TiCpCl adsorbed on Al-terminated Al3Ti(110) by rev-vdW-DF2 -> d_min(Ti_ads-Ti_surf) 2.80 angstrom, closest Ti(ads)–Al(surf) contact 2.87 angstrom, closest Cl(ads)–Al(surf) contact 2.36 angstrom, longest intra-adsorbate Ti-C bond length 2.42 angstrom, r_max(C–C), adsorbate-internal bonds 1.43 angstrom, intramolecular Ti–Cl bond length of the adsorbed species 2.44 angstrom
TiI adsorbed at the Al-terminated γ-TiAl(110) surface by rev-vdW-DF2 -> d_min(Ti_ads-Ti_surf) 2.50 angstrom, closest Ti(ads)–Al(surf) contact 2.75 angstrom, closest I(ads)–Al(surf) contact 3.00 angstrom, intramolecular Ti–I bond length of the adsorbed species 2.70 angstrom
TiBr4 on the Si-terminated TiSi2(111) slab (Strukturbericht C54, initial Ti adatom density 17.6 per nm²), simulation cell of 1.36 nm² in the surface plane by rev-vdW-DF2 (remark: the program warned about an electronic state; it may split as it lands) -> d_min(Ti_ads-Ti_surf) 2.69 angstrom, closest Br(ads)–Ti(surf) contact 2.52 angstrom, longest intra-adsorbate Ti-Br bond length 2.81 angstrom